Calculated properties

[PBEsol] Sc12ZrIn3 (space group P4/mmm), Ga substituting for In (site 2 of 2), 1 in 6: density of states within about 0.4 eV of the Fermi energy = 1.361 states/eV per atom
[r2SCAN] Co2 Hf1 P2 (space group P-3m1), neutral interstitial N atom, 30 atoms/cell: density of states within about 0.4 eV of the Fermi energy = 0.593 states/eV per atom
[HSE06] Al3 Cu1 Ni1 Pt1 (space group P3m1), Ag on the Cu site, 1 in every 6 substituted: density of states within about 0.4 eV of the Fermi energy = 0.212 states/eV per atom
[PBEsol] C5 Ta3 Ti1 V1 (space group I4mm): density of states within about 0.4 eV of the Fermi energy = 0.386 states/eV per atom
[PBEsol] Ge1 Pd1 Ti1 (space group P31m): density of states within about 0.4 eV of the Fermi energy = 0.640 states/eV per atom
[HISS] Mo3 Ti5 (space group Pmm2), Mn on the Ti site (site 1 of 4), 1 in every 20 substituted: density of states within about 0.4 eV of the Fermi energy = 0.851 states/eV per atom
[r2SCAN] Cu16 Rh4 Ta1 Ti3 (space group P-43m): density of states within about 0.4 eV of the Fermi energy = 0.570 states/eV per atom, energy relative to the composition-weighted average of TaRhCu₄ and TiRhCu₄ in their F-43m forms = -1.369 meV per atom
[HSE06] hexagonal magnesium diboride: density of states within about 0.4 eV of the Fermi energy = 0.178 states/eV per atom